Within r2SCAN+D3(BJ), HfN4TaTi2 (P3m1, No. 156) is found to have a DOS near E_F (about ±0.4 eV) of 0.360 states/eV per atom.
Within DFT-HSE06, InPd2Zr3 (P4/mmm, No. 123) is found to have a DOS near E_F (about ±0.4 eV) of 0.702 states/eV per atom.
Within mBEEF, Ta at the As position (Ta_As) in AsCu3S4 (P-43m, No. 215) (1 in every 4 substituted) (remark: doubtful: the average over energy may be far from the value at the Fermi level itself, and can even change the other way) is found to have a DOS near E_F (about ±0.4 eV) of 0.345 states/eV per atom.
Within r2SCAN+SOC, RhTaZn2 (Cmm2, No. 35) is found to have a DOS near E_F (about ±0.4 eV) of 0.407 states/eV per atom.
Y at the Ti position (Y_Ti) in L12 Rh3Ti (Y doping level: 25%) was studied in BEEF-vdW, where its DOS near E_F (about ±0.4 eV) equals 0.982 states/eV per atom.
Within DFT-HSE06, a neutral vacancy on the Zn sublattice (V_Zn) (next to 2 Zn) in AlSr3Zn3 (P-1, No. 2) (28-atom host supercell) is found to have a DOS near E_F (about ±0.4 eV) of 0.577 states/eV per atom.
A neutral Ga-on-Sb antisite (Ga_Sb) in Ga3Hf3Sb3Ti7 (P-62m, No. 189) (32-atom host supercell) was studied in rev-vdW-DF2, where its DOS near E_F (about ±0.4 eV) equals 0.790 states/eV per atom.
A neutral Mn-on-Ni antisite (Mn_Ni) in GeMn2Ni (P4/mmm, No. 123) (32-atom host supercell) was studied in DFT-PBEsol, where its DOS near E_F (about ±0.4 eV) equals 0.918 states/eV per atom, its spin polarization P close to the Fermi level equals 6.16 %, its net magnetic moment of the simulation cell (spin only) equals 37.36 μ_B and its highest spin magnetic moment among all atomic sites equals 2.268 μ_B.
Within DFT-r2SCAN, Sn at the Al position (Sn_Al) in AlCo3NbNi3 (Amm2, No. 38) (1 in every 4 substituted) is found to have a DOS near E_F (about ±0.4 eV) of 0.716 states/eV per atom, a spin polarization P close to the Fermi level of -42.13 %, a net magnetic moment of the simulation cell (spin only) of 15.29 μ_B and a highest spin magnetic moment among all atomic sites of 1.462 μ_B.
AlCu2Ni (I-4m2, No. 119) was studied in vdW-DF, where its DOS near E_F (about ±0.4 eV) equals 0.399 states/eV per atom.
Within DFT-r2SCAN, a neutral interstitial N atom (N_i) in Ba3CaIr2O9 (P-3m1, No. 164) (30-atom host supercell) is found to have a DOS near E_F (about ±0.4 eV) of 0.244 states/eV per atom, a spin polarization P close to the Fermi level of -56.35 %, a net magnetic moment of the simulation cell (spin only) of 7 μ_B and a highest spin magnetic moment among all atomic sites of 1.056 μ_B.
A neutral Ge-on-Au antisite (Ge_Au) in AuCaGeZn2 (I4mm, No. 107) (25-atom host supercell) was studied in rev-vdW-DF2, where its DOS near E_F (about ±0.4 eV) equals 0.313 states/eV per atom.
CTi2 (I41/amd, No. 141) was studied in r2SCAN+SOC, where its DOS near E_F (about ±0.4 eV) equals 0.482 states/eV per atom.
A neutral vacancy on the Ti sublattice (V_Ti) in AuIn2Ti (P4/mmm, No. 123) (32-atom host supercell) was studied in DFT-r2SCAN, where its DOS near E_F (about ±0.4 eV) equals 0.531 states/eV per atom.
Mn at the Co position (Mn_Co) (next to 9 Co and 3 Ir) in Co5Ir (P-62m, No. 189) (1 in every 30 substituted) was studied in DFT-r2SCAN, where its DOS near E_F (about ±0.4 eV) equals 0.838 states/eV per atom, its spin polarization P close to the Fermi level equals -60.56 %, its net magnetic moment of the simulation cell (spin only) equals 60.47 μ_B and its highest spin magnetic moment among all atomic sites equals 3.461 μ_B.
Within DFT-r2SCAN, Mo at the W position (Mo_W) (next to 4 Ge and 6 Si) in Ge4Si6W5 (I4mm, No. 107) (Mo doping level: 10%) is found to have a DOS near E_F (about ±0.4 eV) of 0.150 states/eV per atom.